Computed values

Task: estimate the r2SCAN+rVV10 result for triclinic In13GdSe21 in P1, #1 (remark: the magnetic order is undecided).
Answer: net spin moment 0.20 μB/atom